Simulation summary

| Crystal | Symmetry | Method | E$_{form}$ [eV/atom] |
|---|---|---|---|
| Ba-Pt-Au compound Ba$_{12}$PtAu$_6$ | R$\bar{3}$ | r²SCAN | -0.62 |
| double perovskite La$_2$MgSnO$_6$ | - | HSE06 | -2.89 |